We ran LDA on Sb$_2$AsPO$_{10}$ (space group C2, no. 5) and found that its harmonic mean of the directional hole effective masses is 2.315 m_0. We ran PBEsol on a neutral Zn-on-Cd antisite (site 1 of 2) in Mg2Cd2ZnTe5 (space group Cm) (30-atom cell, from the pure elements) and found that its E$_{form}$ is 0.02 eV.